Q: What does MACE-MPA-0 (machine-learned potential) give for Mg7ZnSe8 (Cmmm)?
A: The compression modulus is 63 GPa.

Q: What does DFT-LDA give for Sc3AlSi (Pm-3m)?
A: The compression modulus is 68 GPa.

Task: estimate the SevenNet-0 (machine-learned potential) result for RuFe (R-3m) (remark: not the ground state).
Answer: compression modulus 326 GPa

Q: What does MACE-MPA-0 (machine-learned potential) give for GaIn2AsSb2 (P3m1)?
A: The compression modulus is 46 GPa.